Computed values

Sn6Ge5Si (P3m1)
functional: PET-MAD-S 1.6 (machine-learned potential)
heat of formation: 0.1 eV/atom

A15 Nb3Pt (Pm-3n)
functional: DFT-r2SCAN
ν (Hill average): 0.321
longitudinal sound speed in the polycrystalline material: 5.425 km s⁻¹
speed of sound (shear waves, polycrystal): 2.785 km s⁻¹
Debye temperature from elastic wave velocities: 359.4 K

WMoAuAl5 (Pmm2)
functional: DFT-PBEsol
Debye temperature from elastic wave velocities: 452.9 K

LaOs2Ga2C (P4/mmm)
functional: DFT-r2SCAN
mean density of states in a window of roughly ±0.2 eV centred on E_F: 0.506 states/eV per atom

IrNi4 (I4/mmm)
functional: DFT (LDA)
total magnetic moment per atom: 0.3 μ_B/atom

Pt4Ni3PdAu4In4 (I4mm)
functional: PET-OMat-S (machine-learned potential)
second-order elastic constant C44: 64.80 GPa
ν (Hill average): 0.415
longitudinal sound speed in the polycrystalline material: 3.508 km s⁻¹
speed of sound (shear waves, polycrystal): 1.337 km s⁻¹
Debye temperature from elastic wave velocities: 177.6 K

Sr2NiF6 (P-3m1)
functional: DFT-HSE06
remark: doubtful
CBM effective mass: 4.36 m₀

Mo2V2STe7 (P3m1), -0.5% [0001] uniaxial strain
functional: TASK
mean density of states in a window of roughly ±0.4 eV centred on E_F: 0.312 states/eV per atom
spin polarization P close to the Fermi level: 25.78 %
largest on-site spin moment: 1.627 μB